According to r²SCAN, the (102) surface of MgBeS2 (space group I-42d) (ending in S over Mg2Be2S2, from the bulk band edges) has an IP of 6.7 eV.
At the r2SCAN with HSE06 band edges level, Li incorporated on the Mg sublattice (Li_Mg) in MgZnSeS (space group R3m) (in the growth limit that most favours this defect) (remark: further charges may be stable) shows a defect formation enthalpy with the Fermi energy at midgap of -0.06 eV.
According to HSE, Ti incorporated on the Si sublattice (Ti_Si) in 4H-SiC (2a (0, 0, 0)) has a PL FWHM (300 K, hole capture, initial charge -1) of 0.49 eV.
According to r²SCAN, Sr₃ZnPtO₆(112̄0) surface (space group R3̄c) (terminated by 2 Sr, with 2 O beneath, from the bulk band edges) has an IP of 3.1 eV.
At the r²SCAN level, Hf₂GaSb₃(100) surface (space group P4̄m2) (terminated by a half layer of HfSb₂, with HfGaSb beneath) shows an azimuthally averaged tensile surface stress of 1.1 N/m.
At the HSE level, the (01-2) surface of Y4Zr3O12 (space group P-1) (ending in 3 O over O, from the bulk band edges) shows an IP of 7.4 eV.
At the r2SCAN+rVV10 level, KPu₃Br₈ (space group Pm3̄m) shows a dNN(Pu–Br) of 3.12 angstrom and a dNN(K–Br) of 3.22 angstrom.
At the r²SCAN level, the (111) surface of Hf3NbO (space group Pm-3m) (ending in Hf3Nb over O) shows a vacuum work function of 4.5 eV.
At the r²SCAN level, a neutral Ga vacancy (V_Ga) in Sr₂Au₃Ga₅ (space group Ibam) (Wyck. 4b, frac. coords. 0.5 0 0.25, Ga-rich environment) shows a formation energy of 0.9 eV.
At the r²SCAN level, BaAl₂Ge₂(001) surface (space group Pnma) (Ba-terminated, with Ge beneath) shows a vertical relaxation of surface barium (negative towards the centre of the slab) of -0.09 angstrom.
According to r²SCAN, the (100) surface of TaIr2Ge2 (space group Pnnm) (ending in Ge over Ir) has a vertical relaxation of surface germanium (negative towards the centre of the slab) of 0.04 angstrom.
Experiment gives Y2Si2O7 (C2/m) a density of 4.05 g/cm³ (keiviite, monoclinic, thortveitite group). At the r²SCAN level, thortveitite-type Y₂Si₂O₇ shows an energy above the hull (EAH) of 0.0 meV per atom, a cohesion energy of 6.91 eV per atom and a calculated density of 4.01 g/cm³.